At the transition-state theory on optB88-vdW//r²SCAN+rVV10 level, the reaction CH3O3S* + H2 → MeSO3H + H* at a full inhibitor layer of methanesulfonic acid (bound by MeSO3H → CH3SO3* + ½ H2; 6.1 per nm²) on bare tungsten(110) (lateral cell area 1.48 nm², under 10 Pa of gas) (remark: r2SCAN+rVV10 missed its lab check on layers' densities and losses; a higher saddle may lie on the way; the loss may only thin the layer) shows a log10 of the site-normalized net reaction rate in s⁻¹ at 150 °C, with competing channels neglected of -10.0, a log10 of the site-normalized net reaction rate in s⁻¹ at 250 °C, with competing channels neglected of -7.5, a log10 of the site-normalized net reaction rate in s⁻¹ at 350 °C, with competing channels neglected of -5.7 and a log10 of the site-normalized net reaction rate in s⁻¹ at 450 °C, with competing channels neglected of -4.5.
At the transition-state theory on ωB97M-V//r²SCAN+rVV10 level, the reaction O-H* + TiCl4 → O-TiCl3* + HCl at a full inhibitor layer of acetic acid (bound by AcOH + OH* → C2H3O2* + H2O; 3.4 per nm²), less one molecule per cell, on amorphous SiO2 with 4.1 OH/nm² (lateral cell area 1.45 nm², under 10 Pa of gas) (remark: not checked against measurements; one patch of a glass that a learned potential made; the slab has a lower form; with estimated vibrations) shows a log10 of the site-normalized net reaction rate in s⁻¹ at 150 °C, with competing channels neglected of -1.4, a log10 of the site-normalized net reaction rate in s⁻¹ at 250 °C, with competing channels neglected of -1.1 and a log10 of the site-normalized net reaction rate in s⁻¹ at 350 °C, with competing channels neglected of -0.9.
At the transition-state theory on r²SCAN+rVV10 level, the reaction O-H* + MoO2Cl2 → O-MoO2Cl* + HCl at a full inhibitor layer of 1,2-ethanedithiol (bound by ethanedithiol + OH* → C2H5S2* + H2O; 2.7 per nm²), less one molecule per cell, on amorphous Al2O3 with 7.2 OH per nm² (1.11 nm² cell, gas at 10 Pa) (remark: not checked against measurements; one patch of a glass that a learned potential made; the slab has a lower form; with estimated vibrations) shows a log10 of the site-normalized net reaction rate in s⁻¹ at 250 °C, with competing channels neglected of 2.3, a log10 of the site-normalized net reaction rate in s⁻¹ at 400 °C, with competing channels neglected of 1.5 and a log10 of the site-normalized net reaction rate in s⁻¹ at 550 °C, with competing channels neglected of 1.0.
According to transition-state theory on r²SCAN+rVV10, the reaction AlEt3 → AlEt2* + Et* (AlEt3 = triethylaluminium) at a full inhibitor layer of butanethiol (bound by BuSH → C4H9S* + ½ H2; 5.9 per nm²), less one molecule per cell, on bare molybdenum(110) (lateral cell area 1.54 nm², under 10 Pa of gas) (remark: not checked against measurements; from a constrained structure, not a true saddle; the inhibitors move aside, over an unknown barrier; the top may be a constrained point on the way into the layer; with estimated vibrations) has a log10 of the site-normalized net reaction rate in s⁻¹ at 150 °C, with competing channels neglected of -33.4, a log10 of the site-normalized net reaction rate in s⁻¹ at 250 °C, with competing channels neglected of -27.5 and a log10 of the site-normalized net reaction rate in s⁻¹ at 350 °C, with competing channels neglected of -23.5.
According to transition-state theory on r²SCAN+rVV10, the reaction Ru(C6H6)(chd) → C12H13Ru* + H* (by C-H scission; Ru(C6H6)(chd) = (benzene)(1,3-cyclohexadiene)ruthenium) at a full inhibitor layer of butanethiol (bound by BuSH → C4H9S* + ½ H2; 5.7 per nm²) on bare ruthenium(0001) (lateral cell area 1.57 nm², under 10 Pa of gas) (remark: not checked against measurements; a surface atom is drawn up, over an unknown barrier; from a constrained structure, not a true saddle; the final products' energy is unknown; with estimated vibrations) has a log10 of the site-normalized net reaction rate in s⁻¹ at 150 °C, with competing channels neglected of -80.7, a log10 of the site-normalized net reaction rate in s⁻¹ at 250 °C, with competing channels neglected of -65.5 and a log10 of the site-normalized net reaction rate in s⁻¹ at 350 °C, with competing channels neglected of -55.2.
At the transition-state theory on r²SCAN+rVV10 level, the reaction O-[C3H9Si]* + MoCl5 → O-MoCl4* + [C3H9Si]Cl at a full inhibitor layer of (dimethylamino)trimethylsilane (bound by SiMe3(NMe2) + H* → SiC3H9* + C2H7N; 2.7 per nm²), less one molecule per cell, on amorphous WO3 with 4.1 OH per nm² (a model of tungsten's native oxide) (1.46 nm² cell, gas at 10 Pa) (remark: not checked against measurements; an unconfirmed saddle; one patch of a glass that a learned potential made; other bonds change too; with estimated vibrations) shows a log10 of the site-normalized net reaction rate in s⁻¹ at 250 °C, with competing channels neglected of -17.9, a log10 of the site-normalized net reaction rate in s⁻¹ at 400 °C, with competing channels neglected of -14.0 and a log10 of the site-normalized net reaction rate in s⁻¹ at 550 °C, with competing channels neglected of -11.5.
According to transition-state theory on HSE06-D3(BJ)//r²SCAN+rVV10, the reaction [C5H7O2]* + Mo(NtBu)2(NMe2)2 → NMe2* + [C5H7O2]Mo(NtBu)2(NMe2) (Mo(NtBu)2(NMe2)2 = bis(tert-butylimido)bis(dimethylamido)molybdenum) at a full inhibitor layer of acetylacetone (enol) (bound by Hacac + NH2* → C5H7O2* + NH3; 3.4 per nm²), less one molecule per cell, on a-Si3N4 with 4.3 NH2/nm² and 4.3 NH/nm² (lateral cell area 1.16 nm², under 10 Pa of gas) (remark: not checked against measurements; crowded by its periodic images; from a constrained structure, not a true saddle; its edge-sharing tetrahedra may be unusually reactive; one patch of a glass that a learned potential made; the final products' energy is unknown; the slab has a lower form; with estimated vibrations) has a log10 of the site-normalized net reaction rate in s⁻¹ at 150 °C, with competing channels neglected of -52.6, a log10 of the site-normalized net reaction rate in s⁻¹ at 250 °C, with competing channels neglected of -43.6 and a log10 of the site-normalized net reaction rate in s⁻¹ at 350 °C, with competing channels neglected of -37.4.
According to transition-state theory on r²SCAN+rVV10, the reaction Ru(tmm)(CO)3 → Ru(tmm)(CO)2* + CO (Ru(tmm)(CO)3 = tricarbonyl(trimethylenemethane)ruthenium) at a full inhibitor layer of trimethoxy(propyl)silane (bound by Si(nPr)(OMe)3 + H* → SiC5H13O2* + CH4O; 2.5 per nm²), less one molecule per cell, on amorphous HfO2 with 6.7 OH/nm² (lateral cell area 1.19 nm², under 10 Pa of gas) (remark: not checked against measurements; one patch of a glass that a learned potential made; with estimated vibrations) has a log10 of the site-normalized net reaction rate in s⁻¹ at 150 °C, with competing channels neglected of -17.1, a log10 of the site-normalized net reaction rate in s⁻¹ at 250 °C, with competing channels neglected of -13.9 and a log10 of the site-normalized net reaction rate in s⁻¹ at 350 °C, with competing channels neglected of -11.8.
According to transition-state theory on rev-vdW-DF2//r²SCAN+rVV10, the reaction Hf(NEtMe)4 → C12H31HfN4* + H* (by C-H scission; Hf(NEtMe)4 = tetrakis(ethylmethylamido)hafnium) at a full inhibitor layer of ethanol (bound by EtOH → C2H5O* + ½ H2; 4.7 per nm²) on bare Cu(111) (1.48 nm² cell, gas at 10 Pa) (remark: not checked against measurements; an unconfirmed saddle; assumes that the H is carried off; the inhibitors move aside, over an unknown barrier; with estimated vibrations) has a log10 of the site-normalized net reaction rate in s⁻¹ at 150 °C, with competing channels neglected of -16.9, a log10 of the site-normalized net reaction rate in s⁻¹ at 250 °C, with competing channels neglected of -14.5 and a log10 of the site-normalized net reaction rate in s⁻¹ at 350 °C, with competing channels neglected of -12.8.
At the transition-state theory on HSE06-D3(BJ)//r²SCAN+rVV10 level, the reaction Si-H* + HfCl4 → Si-Cl* + HfHCl3 at a full inhibitor layer of butylphosphonic acid (bound by BuPO3H2 + H* → PC4H10O3* + H2; 5.1 per nm²) on Si(100)-(2×1):H with one H per dimer atom (lateral cell area 1.18 nm², under 10 Pa of gas) (remark: not checked against measurements; no saddle was found; the products lie above the transition state; with estimated vibrations) shows a log10 of the site-normalized net reaction rate in s⁻¹ at 150 °C, with competing channels neglected of -25.6, a log10 of the site-normalized net reaction rate in s⁻¹ at 250 °C, with competing channels neglected of -19.8 and a log10 of the site-normalized net reaction rate in s⁻¹ at 350 °C, with competing channels neglected of -15.9.
At the transition-state theory on rev-vdW-DF2//r²SCAN+rVV10 level, the reaction [C5HF6O2]* + Ru(EtCp)2 → EtCp* + [C5HF6O2]Ru(EtCp)* (Ru(EtCp)2 = bis(ethylcyclopentadienyl)ruthenium) at a full inhibitor layer of hexafluoroacetylacetone (enol) (bound by Hhfac → C5HO2F6* + ½ H2; 2.8 per nm²) on bare TiN(100) (1.78 nm² cell, gas at 10 Pa) (remark: not checked against measurements; from a constrained structure, not a true saddle; its electronic state is in doubt; the final products' energy is unknown; with estimated vibrations) shows a log10 of the site-normalized net reaction rate in s⁻¹ at 150 °C, with competing channels neglected of -100.3, a log10 of the site-normalized net reaction rate in s⁻¹ at 250 °C, with competing channels neglected of -81.4 and a log10 of the site-normalized net reaction rate in s⁻¹ at 350 °C, with competing channels neglected of -68.4.